Calculated properties

Crystal  Symmetry  Case  Theory  Result
wurtzite AlN  P63mc  Ca on Al's site next to Ge on Al's site, charge +1, spin 1/2, about C1 symmetry, nucleus: Al with 4 N at 1.86 to 1.94 Å, 1.94 Å from the atom with the most spin  DFT-HSE06  ²⁷Al nuclear quadrupole coupling constant (NQCC) 9.54 MHz; asymmetry parameter η 0.32; N↑ − N↓ in the atom's Voronoi cell -0.001 electrons; atomic s spin population ρ<sub>s</sub> (PAW sphere) -0.002 electrons; site-projected net spin of p character (PAW sphere) -0.005 electrons; integrated d spin density inside the atomic PAW sphere 0.003 electrons
α-Al<sub>2</sub>O<sub>3</sub>  R-3c, rhombohedral  pair made of a Si dopant on an Al site and a C dopant on an O site (Si<sub>Al</sub>–C<sub>O</sub>), charge 0, spin 1/2, about C1 symmetry, nucleus: Al with 5 O at 1.88 to 2.02 Å and 1 C at 1.92 Å, 1.92 Å from the atom with the most spin  r²SCAN on HSE06 geometries  ²⁷Al nuclear quadrupole coupling constant (NQCC) -12.9 MHz; N↑ − N↓ in the atom's Voronoi cell 0.010 electrons